DFT results

Q: What does HSE06 give for a neutral La monovacancy (V_{La}) in B1 LaSb (32-atom supercell)?
A: The electronic density of states near the Fermi level (within about 0.4 eV) is 0.305 states/eV per atom.

Q: What does PBEsol give for TaPd in P4/nmm?
A: The calculated VBM–CBM gap is 0.0 eV.

Task: estimate the PBEsol result for Nb15In in Pm-3m.
Answer: electronic density of states near the Fermi level (within about 0.4 eV) 1.097 states/eV per atom

Q: What does r2SCAN give for F substituting for S (F_{S}) (site 3 of 5) in Mg2Pb4S5Se in Pmm2 (site fraction 1/20)?
A: The calculated largest eigenvalue gap in the neighborhood of the Fermi level is 0.783 eV and the calculated energy separation between the highest filled and lowest empty states is 0.000 eV.